Simulation summary

[DFT-HSE06] Li12BiSb3 (Imm2, No. 44) (remark: doubtful: it includes the strain energy of another functional's geometry): formation energy = -0.70 eV per atom
[DFT-r2SCAN] Hf4TiC2N3 (Immm, No. 71): formation energy = -1.61 eV per atom
[PET-MAD-S 1.6 (machine-learned potential)] Sc3PdGa5 (P-62m, No. 189): formation energy = -0.78 eV per atom
[rev-vdW-DF2] MoWVReTe8 (Cm, No. 8): formation energy = -0.16 eV per atom